Computed values

formula	case	method	remark	average change in sulfur 2p binding energy from its perfect-crystal value for 2 atoms 3.4 Å from the defect center (initial-state approximation) [eV]	initial-state Mo 3d BE shift vs. pristine bulk (one atom, 4.0 Å from defect center) [eV]	average change in sulfur 2p binding energy from its perfect-crystal value for 2 atoms 4.1 Å from the defect center (initial-state approximation) [eV]	initial-state S 2p BE shift vs. pristine bulk (one atom, 4.5 Å from defect center) [eV]
2H-moly disulfide	F_S-Ta_Mo pair, 2H phase, at the experimental lattice parameters, q = 0	DFT (r2SCAN)	such values missed their lab check, which had only other elements	0.04	-0.12	0.07	0.14